First-principles data

We ran r2SCAN+rVV10 on orthorhombic Bi$_2$InNaCs$_2$ (space group #72) and found that its volumetric mass density is 5.61 g/cc, its energy above the convex hull of competing phases is -45 meV per atom and its cohesive energy E$_c$ is 2.30 eV atom⁻¹.
We ran PBEsol on orthorhombic NiV$_3$B$_5$ (space group #63) and found that its volumetric mass density is 5.96 g/cc, its energy above the convex hull of competing phases is 34 meV per atom and its DOS(E$_F$) is 0.43 per eV per atom.
We ran r2SCAN on monoclinic yttrium pyrogermanate (space group #12) and found that its volumetric mass density is 4.66 g/cc, its energy above the convex hull of competing phases is 23 meV per atom and its cohesive energy E$_c$ is 6.09 eV atom⁻¹.
We ran r2SCAN on monoclinic Zn$_6$TlNaK$_2$O$_8$ (space group #4) and found that its volumetric mass density is 5.15 g/cc and its energy above the convex hull of competing phases is 43 meV per atom.
We ran r2SCAN on CdHfS3 (space group R-3) and found that its volumetric mass density is 5.84 g/cc, its energy above the convex hull of competing phases is 52 meV per atom and its cohesive energy E$_c$ is 4.61 eV atom⁻¹.
We ran r2SCAN on Hf2ZnGe2As2 (space group P-4m2) and found that its volumetric mass density is 9.12 g/cc, its cohesive energy E$_c$ is 4.58 eV atom⁻¹ and its DOS(E$_F$) is 0.17 per eV per atom.
When orthorhombic arsenic oxychloride (space group #19) is calculated with r2SCAN+D4, the volumetric mass density is 3.13 g/cc and the energy above the convex hull of competing phases is 6 meV per atom.
We ran r2SCAN on cubic BiRbO$_3$ (space group #221) and found that its volumetric mass density is 7.43 g/cc, its energy above the convex hull of competing phases is 86 meV per atom, its cohesive energy E$_c$ is 3.49 eV atom⁻¹ and its DOS(E$_F$) is 0.45 per eV per atom.
We ran r2SCAN on tetragonal Zn$_2$AsSe (space group #115) and found that its volumetric mass density is 5.32 g/cc, its energy above the convex hull of competing phases is 135 meV per atom, its cohesive energy E$_c$ is 2.49 eV atom⁻¹ and its DOS(E$_F$) is 0.25 per eV per atom.
We ran r2SCAN on tetragonal SnCd$_4$Li$_5$Sb$_3$ (space group #111) and found that its volumetric mass density is 5.31 g/cc, its energy above the convex hull of competing phases is 21 meV per atom and its cohesive energy E$_c$ is 2.20 eV atom⁻¹.
We ran r2SCAN on tetragonal RuTh$_3$AsO$_5$ (space group #129) and found that its volumetric mass density is 10.14 g/cc, its energy above the convex hull of competing phases is 13 meV per atom, its cohesive energy E$_c$ is 7.44 eV atom⁻¹ and its DOS(E$_F$) is 0.30 per eV per atom.
When RaBa11Te4O24 (space group I41/a) is calculated with r2SCAN+rVV10, the volumetric mass density is 6.66 g/cc, the energy above the convex hull of competing phases is 6 meV per atom and the cohesive energy E$_c$ is 5.18 eV atom⁻¹.
We ran r2SCAN on monoclinic HgAg$_2$SiTe$_4$ (space group #7) and found that its volumetric mass density is 6.28 g/cc, its energy above the convex hull of competing phases is -9 meV per atom and its cohesive energy E$_c$ is 2.64 eV atom⁻¹.
When monoclinic AgLiSe$_2$ (space group #14) is calculated with r2SCAN+rVV10, the volumetric mass density is 5.50 g/cc, the energy above the convex hull of competing phases is 108 meV per atom and the cohesive energy E$_c$ is 3.02 eV atom⁻¹.
We ran r2SCAN+U on cubic Ni$_3$BiAg$_2$O$_8$ (space group #212) and found that its volumetric mass density is 7.17 g/cc, its energy above the convex hull of competing phases is 88 meV per atom and its DOS(E$_F$) is 0.44 per eV per atom.
We ran r2SCAN+rVV10 on NiW2Se4Cl2 (space group P-3m1) and found that its volumetric mass density is 7.39 g/cc, its energy above the convex hull of competing phases is 10 meV per atom and its cohesive energy E$_c$ is 4.68 eV atom⁻¹.